Calculated properties

At the r²SCAN ΔSCF on r²SCAN+rVV10 geometries level, a surface Ni atom (bonded to 4 Si, and to Mo of the adsorbate; 0.1 Å above the adsorbate-free surface's top heavy atom) beside reacted Mo(CO)6 (split into C5MoO5 (on Ni and Si) and CO (on Ni)) on bare Pnma-NiSi(010) (shortest cell edge along b) (θ = 0.89 nm⁻²) (remark: its lab check passed, but had no case like this; the thin slab distorts; the surface is metastable, as it has a lower form; other products may be lower) shows a ΔE_B(Ni 2p3/2) relative to the substrate line of -0.80 eV, a Ni 2p3/2 XPS shift due to initial-state effects, measured from the substrate's own peak of -0.81 eV and a screening component of the substrate-referenced nickel 2p3/2 binding-energy shift of 0.01 eV.